DFT results

TiCu2 (space group P6/mmm) was studied in rMS-RPBEl, where its ΔEf equals -0.12 eV atom⁻¹.

Within DFT-HSE06, Ti2GaGe3 (space group Amm2) is found to have a ΔEf of -0.48 eV atom⁻¹.